GGA-PBEsol gives BaNiSn3 (space group I4mm) (+2% biaxial strain in the (001) plane) (remark: without LO-TO splitting) a highest phonon wavenumber at q = 0 (without LO–TO splitting) of 200 1/cm.

LDA predicts that AlIr2TaSr (space group I-4m2) has a formation energy from the elements of -0.58 eV atom⁻¹.